LAK on r²SCAN geometries run on amorphous InGaZnO4 of low density (4.75 g/cm³), O atom (bonded to 1 In, 1 Ga and 2 Zn; 3.34 Å from the defect) at an O vacancy holding one H (charge -1; as H on metal; the missing O was bonded to 1 Ga and 2 Zn; nearest metals Ga at 1.8 Å, Zn at 2.3 Å, Zn at 2.7 Å, In at 3.1 Å and Ga at 3.8 Å) (remark: such values missed their lab check; a learned potential made the glass; metals trap two of the electrons, and in HSE06 such forms are almost never as stable as charge +1) finished: ¹⁷O quadrupolar coupling constant C_Q = 2.66 MHz